α-quartz GeO2 [P3121], vacancy of O next to a vacancy of O, charge +1, spin 1/2, about C1 symmetry, nucleus: Ge with 4 O at 1.70 to 1.92 Å, part of the defect, 4.74 Å from the atom with the most spin by PBEsol on HSE06 geometries (remark: this charge is never the stable one) -> quadrupole coupling eQVzz/h of ⁷³Ge -57.9 MHz, net spin on the atom (in its Voronoi cell) 0.001 electrons